First-principles data

Formula & Space group & Case & Functional & Remark & Result & experiment \\
\hline
PbSn5O12 & Cmmm & wavelength: 355, thickness: 2000, diameter: 50, bias: 3, gap: HSE06, bands: semilocal, shift: 0.6 & AMSET (on r2SCAN's bands) & with an input set by hand & mobility of electrons in the photodiode 295.3 cm²/(V s); mobility of holes in the photodiode 12.7 cm²/(V s) & - \\
GeS2 & Cmc21 & bands: hse06, direction: fastest, kelvin: 300, field: 100, length: 50 & ensemble Monte Carlo (on r2SCAN's valleys corrected by HSE06) & with couplings borrowed from higher states & electron mobility along the field by Monte Carlo 250 cm²/(V s) & - \\
Sn2BNSe2 & P21 & - & r2SCAN+rVV10 & - & formation energy -0.75 eV per atom & - \\
Hf2Zr6Ta2O21(101) slab & Ima2 & - & r2SCAN meta-GGA & - & surface energy 1.72 J/m² & - \\
Li2Zn3GeP4(110) slab & I-42m & - & r2SCAN meta-GGA & - & surface energy 0.70 J/m² & - \\
K12WO6 & P-3 & - & r2SCAN meta-GGA & - & formation energy -1.23 eV per atom & - \\
MgCuSn & P-6m2 & - & r2SCAN, for the best-conducting or the mean polarisation & above a zero of ε1 at 1.05 eV that is too damped to count & energy of the lowest plasmon for the best-conducting or the mean polarisation 13.72 eV & - \\
BaCaGa4 & P6/mmm & (10-12) surface & r2SCAN meta-GGA & - & work function 3.09 eV & - \\
NiIrBe3 & I4mm & - & r2SCAN meta-GGA & - & resistivity at 300 K of a square wire 8 nm wide in r2SCAN 20.0 μΩ cm & - \\
La2Ta3O8S2 & Pnnm & - & r2SCAN meta-GGA & - & static dielectric constant 23.2 & - \\
IrVB2O6 & R-3 & temperature: 300, grain: 50 & Boltzmann equation in PET-OMat, on a structure that the potential relaxed and DFT didn't & - & share of the lattice thermal conductivity that is tunnelling between modes at 300 K by the Boltzmann equation in a learned potential 0.70 %; share of the heat-carrying phonons' scattering that is by four-phonon collisions at 300 K by the Boltzmann equation in a learned potential 2.4 %; free path beyond which half of the heat is carried at 300 K by the Boltzmann equation in a learned potential 147.6 nm; lattice thermal conductivity along a at 300 K by the Boltzmann equation in a learned potential 44.25 W/(m K); lattice thermal conductivity along b at 300 K by the Boltzmann equation in a learned potential 44.25 W/(m K); lattice thermal conductivity along c at 300 K by the Boltzmann equation in a learned potential 28.75 W/(m K) & - \\
Zr2CI2 & P-3m1 & spin-orbit: if heavy & the bands' velocities (r2SCAN, with PBEsol's spin-orbit correction) & - & plasma energy in r2SCAN, with any correction for spin-orbit coupling 1.69 eV & - \\
ScTi6Sn4 & R-3m & - & r2SCAN meta-GGA & - & formation energy -0.46 eV per atom & - \\
PtI2 & Pmna & - & r2SCAN meta-GGA & - & density 6.44 g/cm³; energy above competing phases 50 meV/atom; cohesive energy 2.89 eV/atom & PtI2 (P21/c): density = 7.65 g/cm³; PtI2 (phase not stated): cohesive energy = 2.87 eV per atom (heats of formation) \\
Zn4GeTe5 & P3m1 & - & r2SCAN+rVV10 & - & volume 28.1 Å³ per atom & - \\
ordered Rb0.5K0.5Si3As3 & Pm & - & r2SCAN meta-GGA & - & electronic permittivity by r2SCAN 7.59 & - \\
MnFe2CrO6 & P1 & - & r2SCAN+U & - & theoretical Kane energy of the transition across the least direct gap 0.06 eV; theoretical height of the onset of absorption above the band gap 0.24 eV; birefringence at 589 nm 0.222; refractive index at 589 nm 2.43 & - \\
TlLaSe2 & R-3m & - & r2SCAN meta-GGA & - & volume 32.4 Å³ per atom & - \\
Cs2Au3 & R-3m & - & r2SCAN meta-GGA & - & ratio of the second-greatest to the greatest of the three principal plasma energies 1; share of sunlight that a flat surface absorbs 58 %; plasmonic quality −ε1/ε2 at 1550 nm 0.83; reflectance at 1550 nm 61 %; contrast of the reflectance between polarisations at 1550 nm 48 points & - \\
ZnBeTe2 & P-4m2 & bands: hse06, direction: fastest, kelvin: 300, field: 100, length: 50 & ensemble Monte Carlo (on r2SCAN's valleys corrected by HSE06) & - & maximum drift velocity of electrons 1.07 10⁷ cm/s; field at which electrons reach 90% of their maximum velocity 33 kV/cm; fall of the electrons' velocity between the field of its maximum and twice that field 14 %; drift velocity of electrons at 100 kV/cm 0.94 10⁷ cm/s; mean energy of electrons at 100 kV/cm 0.266 eV; mean velocity of electrons over their first 50 nm at 100 kV/cm 1.28 10⁷ cm/s & - \\
Mg2InSbSe2 & Imm2 & - & r2SCAN meta-GGA & - & density 4.14 g/cm³; energy above competing phases 139 meV/atom; cohesive energy 3.16 eV/atom & - \\
ordered W0.5Mo0.5Te2(201) slab & Cm & - & r2SCAN meta-GGA & may be polar & surface energy 0.55 J/m² & - \\
chalcopyrite BeSnAs2 & I-42d & - & Kwant, on bands from HSE06 with spin-orbit coupling & or more, for an indirect gap, without phonons & tunnelling resistance at zero bias 5 log₁₀ of Ω cm² & - \\
Ga3AsS3(11-1) slab & Cm & - & r2SCAN+rVV10 & - & surface energy 0.59 J/m² & - \\
GeO2 & Pbcn & - & r2SCAN meta-GGA & - & bulk modulus 250 GPa & GeO2 (rutile type, P42/mnm): bulk modulus = 250 GPa \\
Na2HgSiO4 & I-4 & - & r2SCAN meta-GGA & - & bulk modulus 76 GPa & - \\
HfIr3H & Pm-3m & - & r2SCAN meta-GGA & - & magnetic moment 0.00 μB per atom & - \\
CrGeRuO6 & P42nm & - & r2SCANh & - & volume 9.9 Å³ per atom & - \\
RhGa8 & I4/mcm & - & r2SCAN meta-GGA & - & density 7.12 g/cm³; energy above competing phases 48 meV/atom; cohesive energy 3.29 eV/atom; states at Fermi level 0.30 per eV per atom & - \\
EuTa2WS6 & R32 & temperature: 300 & Boltzmann equation in PET-OMat, on a structure that the potential relaxed and DFT didn't & - & mean lattice thermal conductivity at 300 K by the Boltzmann equation in a learned potential 9.23 W/(m K); lattice thermal conductivity in its best direction at 300 K by the Boltzmann equation in a learned potential 11.92 W/(m K); lattice thermal conductivity in its worst direction at 300 K by the Boltzmann equation in a learned potential 3.85 W/(m K); ratio of the best direction's lattice thermal conductivity to the worst's at 300 K by the Boltzmann equation in a learned potential 3.09; mean lattice thermal conductivity with one isotope of each element at 300 K by the Boltzmann equation in a learned potential 9.47 W/(m K); mean width of the phonons, as a share of their frequency, at 300 K by the Boltzmann equation in a learned potential 0.34 % & - \\
PbSnGe2Te4 & R3m & - & derived from perturbation theory for the dielectric response (r2SCAN) & - & largest principal refractive index 6.01; mean Born charge of Ge 5.91 e & - \\
chalcopyrite CuAlS2 & I-42d & - & DD-r2SCANH with spin-orbit coupling & - & excess of the least direct gap over the band gap by DD-r2SCANH 0.00 eV & - \\